Calculated properties

formula  theory  closest Ir separation at the diffusion saddle point (lowest-barrier hop) [angstrom]  height above the topmost atom of the clean surface at the saddle point of the lowest-barrier hop [angstrom]  net atomic charge from Bader analysis at the saddle of the easiest hop [e]  magnitude of the Hirshfeld atomic spin population N↑ − N↓ of the adatom at the easiest hop's saddle point [μB]
W/Ir(110) (single adatom)  PBEsol  2.34  0.86  0.92  0.00